Computed values

With r2SCAN+rVV10, we obtain for initially bare α-Al2O3(0001), after adsorbing 7.3 HBr per nm² (1.37 nm² cell) (remark: a rebuilt layer, which a real surface needn't reach) a mean Bader charge before the modification (surface Al bonded to 1 Br of the added atoms) of 2.55 e, a mean Bader charge after the modification (surface Al bonded to 1 Br of the added atoms) of 2.54 e, a mean length of the intact back bonds to O before the modification (surface Al bonded to 1 Br of the added atoms) of 1.687 Å and a mean length of the intact back bonds to O after the modification (surface Al bonded to 1 Br of the added atoms) of 1.776 Å.
With r2SCAN+rVV10, we obtain for HF-covered MgO(100) (2.8 HF/nm², initially bare) (1.41 nm² cell) (remark: a rebuilt layer, which a real surface needn't reach) a mean Bader charge before the modification (lifted surface O bonded to 1 H of the added atoms) of -1.74 e, a mean Bader charge after the modification (lifted surface O bonded to 1 H of the added atoms) of -1.42 e, a mean length of the intact back bonds to Mg before the modification (lifted surface O bonded to 1 H of the added atoms) of 2.098 Å and a mean length of the intact back bonds to Mg after the modification (lifted surface O bonded to 1 H of the added atoms) of 1.970 Å.